Calculated properties

When Y15FeO16(O2)8 [Cm] is calculated with DFT-r2SCAN (remark: the magnetic order is undecided), the magnetic moment per atom is 0.10 Bohr magnetons per atom.
We ran r2SCAN+rVV10 on BiIn3Te2 [P-3m1] and found that its magnetic moment per atom is 0.00 Bohr magnetons per atom.
We ran DFT (LDA) on VNiP [Pnma] and found that its magnetic moment per atom is 0.00 Bohr magnetons per atom.
When Hg3SiS2F6 [P-3m1] is calculated with r2SCAN+rVV10, the magnetic moment per atom is 0.00 Bohr magnetons per atom.
When CsAgSn3 [I4mm] is calculated with DFT-r2SCAN, the magnetic moment per atom is 0.00 Bohr magnetons per atom.
When Tm2Cu2Hg [P4/mbm] is calculated with DFT-r2SCAN (remark: 4f moments left out), the magnetic moment per atom is 0.03 Bohr magnetons per atom.
We ran DFT-r2SCAN on Zr2RuRh [Fm-3m] and found that its magnetic moment per atom is 0.00 Bohr magnetons per atom.
When Zn8Ge8Sb15S [C2] is calculated with HSEsol, the magnetic moment per atom is 0.00 Bohr magnetons per atom.
We ran DFT-r2SCAN on bilayer calcium ruthenate (Ca3Ru2O7) [Cmc2_1] (remark: the magnetic order is undecided) and found that its magnetic moment per atom is 0.33 Bohr magnetons per atom.
We ran DFT-r2SCAN on BaVO3 [P-3m1] and found that its magnetic moment per atom is 0.00 Bohr magnetons per atom.
We ran DFT-r2SCAN on Zr5Sb3S [P6_3/mcm] and found that its magnetic moment per atom is 0.00 Bohr magnetons per atom.
We ran DFT-r2SCAN on NaCa8SmTi10Si10O50 [P1] (remark: 4f moments left out) and found that its magnetic moment per atom is 0.00 Bohr magnetons per atom.
We ran DFT-r2SCAN on MgPtBe4 [F-43m] and found that its magnetic moment per atom is 0.00 Bohr magnetons per atom.
We ran DFT-r2SCAN on spinel manganese(II) chromite (remark: the magnetic order is undecided) and found that its magnetic moment per atom is 0.29 Bohr magnetons per atom. When it is measured, the saturation moment per atom is 0.171 μB (spinel, net moment below Curie temperature, conical spiral structure).
We ran DFT-r2SCAN on Mn3Co4Ge6 [Cmm2] and found that its magnetic moment per atom is 0.80 Bohr magnetons per atom.
We ran DFT-r2SCAN on Ba3Al2O6 [I4/mmm] and found that its magnetic moment per atom is 0.00 Bohr magnetons per atom.
We ran DFT-r2SCAN on Pu5AsS4 [I4/m] and found that its magnetic moment per atom is 2.80 Bohr magnetons per atom.
When Pb6Ta8O25 [C2] is calculated with DFT-HSE06, the magnetic moment per atom is 0.00 Bohr magnetons per atom.
We ran r2SCAN+U on Bi7Cu16NbO32 [C2] (remark: the magnetic order is undecided) and found that its magnetic moment per atom is 0.00 Bohr magnetons per atom.
We ran r2SCAN+rVV10 on Hf3AuN [Pm-3m] and found that its magnetic moment per atom is 0.00 Bohr magnetons per atom.
We ran DFT-r2SCAN on Hg2Ge2As3P [C2] and found that its magnetic moment per atom is 0.00 Bohr magnetons per atom.
When Ag24OS7F8 [R3] is calculated with DFT-r2SCAN, the magnetic moment per atom is 0.00 Bohr magnetons per atom.
We ran DFT-r2SCAN on TbHf15Ti16Al16 [P-3m1] (remark: 4f moments left out) and found that its magnetic moment per atom is 0.00 Bohr magnetons per atom.
We ran r2SCAN+rVV10 on K2PdC2 [P-3m1] and found that its magnetic moment per atom is 0.00 Bohr magnetons per atom.
When Sr3PbNiO6 [R-3c] is calculated with DFT-r2SCAN, the magnetic moment per atom is 0.00 Bohr magnetons per atom.
When Ba15Sn8MoTe24 [P1] is calculated with DFT-PBEsol, the magnetic moment per atom is 0.06 Bohr magnetons per atom.
When CrTiNbO6 [Pc] is calculated with r2SCAN+U+rVV10, the magnetic moment per atom is 0.00 Bohr magnetons per atom.
We ran r2SCANh on Lu12BiSb3O28 [C2/m] and found that its magnetic moment per atom is 0.00 Bohr magnetons per atom.
When Ga2SeS [Pnma] is calculated with r2SCAN+D4, the magnetic moment per atom is 0.00 Bohr magnetons per atom.
We ran DFT-HSE06 on NaB3 [P4/mbm] and found that its magnetic moment per atom is 0.00 Bohr magnetons per atom.
When ferberite (ferrous tungstate) [P2/c] is calculated with DFT-r2SCAN, the magnetic moment per atom is 0.00 Bohr magnetons per atom.
We ran r2SCAN+rVV10 on Mg3Hg12WS16 [I-43m] (remark: the magnetic order is undecided) and found that its magnetic moment per atom is 0.03 Bohr magnetons per atom.